Compound; Case; Theory; Remark; Result
low-cristobalite SiO2(101) (single-silanol coverage: 4.9 nm⁻²); band of the bend of OH bonded to Hf (2 modes per cell) at the reacting site before the step Hf-O-H* + Hf(NMe2)4 → Hf-O-Hf(NMe2)3* + HNMe2 (earlier: HfCl4 binds at O-H and loses Cl as HCl, then H2O replaces the grafted group's Cl with OH, releasing HCl (three times)), in-plane cell area of 1.6 nm²; PBEsol; "not checked against measurements; less sure, as it couples to atoms that were held; rough, from few k-points"; in-plane infrared intensity Ix + Iy per cell 600 km/mol
(110)-oriented silicon with hydrogen surface termination outside the reaction site; band of the scissor of GeH2 bonded to Ge and Si (one mode per cell) at the reacting site after the step Ge2H6(g) → Ge2H5* + H* (at two bonded surface atoms (bare Si and bare Si)), in-plane cell area of 1.3 nm²; PBEsol; "not checked against measurements; the product may have lower forms; rough, from few k-points"; in-plane infrared intensity Ix + Iy per cell 110 km/mol
amorphous InGaZnO4 with 6.9 OH per nm²; "band of the C-C stretch of CH3 bonded to C (mixed with the twist of SiH2 bonded to N and O; Si-N stretch of NH bonded to C and Si; the 3rd highest in wavenumber of 4 such; one mode per cell) at the reacting site before the step O-SiH2(NHtBu)* + H2O → O-SiH2(OH)* + tBuNH2 (earlier: SiH2(NHtBu)2 binds at O-H and loses NHtBu as tBuNH2), 1.2 nm² cell"; r2SCAN+rVV10; "not checked against measurements; one small patch, and a learned potential made the glass"; out-of-plane IR intensity per cell 3.7 km/mol
β-Si3N4(0001) with 6.0 NH2/nm² and 6.0 NH/nm²; "band of the wag of NH2 bonded to Hf and Si (mixed with the twist of NH2 bonded to Hf and Si; the higher in wavenumber of 2 such; one mode per cell) at the reacting site after the step N-HfCl2(NH2)* + NH3 → N-HfCl(NH2)2* + HCl (earlier: HfCl4 binds at N-H and loses Cl as HCl, then NH3 replaces the grafted group's Cl with NH2, releasing HCl), in-plane cell area of 1.5 nm²"; rev-vdW-DF2; "not checked against measurements; the product may have lower forms"; out-of-plane IR intensity per cell 17 km/mol